compound	space group	method	bulk modulus [GPa]
HfNbCGa	No. 186	GGA-PBEsol	173
Sr4Se2BrCl3	Cm	GGA-PBEsol	19
AuIrSe2	No. 166	PET-OMAD-S (machine-learned potential)	105
ZnSiSbAs	No. 24	PET-MAD-S 1.6 (machine-learned potential)	60